DFT results

With r2SCAN, we obtain for the (11-20) surface of CoPdNi2 (space group P3m1) (6.4 Å film) a D(E) averaged from about 0.2 eV below to about 0.2 eV above E_F of 0.849 states/eV per atom, a spin polarization near E_F of -66.93 % and a largest atomic spin magnetic moment of 2.219 μ_B. Calculations on the (11-20) surface of Rb4KH5 (space group R-3m) (6.2 Å film) with HISS yield an E_vac − E_CBM of 0.77 eV.